First-principles data

Formula, Symmetry, Case, Theory, Theoretical band gap [eV]
CrAsTe3, P3m1, -, r2SCAN+rVV10, 0.34
MnSrTeO6, P312, -, r2SCAN+rVV10, 2.85
CoMgB, P4/nmm, -, DFT-PBEsol, 0.00
half-Heusler TiPdSn, F-43m, start: HSE06, GW (G0W0 from HSE06), 0.73
TiAlKO4, P31c, -, DFT-HSE06, 6.02
PtUGe, Imm2, -, DFT-r2SCAN, 0.00
TcMnBr6, P-31m, -, r2SCAN+U, 1.45
Au2SrGe2, I4/mmm, -, DFT-r2SCAN, 0.00